Simulation summary

r2SCAN run on monoclinic C8N4H24BrCl in P2_1, #4 finished: average electron effective mass = 1.13 mₑ
PBEsol run on tetragonal LaIrGeN in P4/nmm, #129 finished: elastic tensor component C33 = 308.9 GPa, elastic tensor component C44 = 70.36 GPa, Poisson's ratio (Voigt–Reuss–Hill average) = 0.301, polycrystalline longitudinal sound velocity = 5.002 km/s, transverse acoustic velocity vT in polycrystalline form = 2.667 km/s, ΘD (elastic) = 344.0 K
r2SCANh run on trigonal HgZn2STe2 in P3m1, #156, neutral S-on-Te antisite (next to 3 Hg and 1 Zn), 24-atom supercell finished: theoretical maximum bandgap in the neighbourhood of the Fermi energy = 0.723 eV, theoretical ε(lowest unoccupied) − ε(highest occupied) = 0.723 eV
PBEsol run on Cs2PbF6 in P-3m1 finished: elastic tensor component C33 = 28.35 GPa, elastic tensor component C44 = 10.35 GPa, Poisson's ratio (Voigt–Reuss–Hill average) = 0.299, polycrystalline longitudinal sound velocity = 2.530 km/s, transverse acoustic velocity vT in polycrystalline form = 1.355 km/s, ΘD (elastic) = 166.7 K